Task: estimate the r²SCAN+U result for MoNaK2O4 [#82].
Answer: calculated direct band gap 1.95 eV

Task: estimate the HSE06 hybrid DFT result for Co2Te3O10Se [#62].
Answer: calculated direct band gap 3.79 eV and calculated SOC-corrected band gap 3.69 eV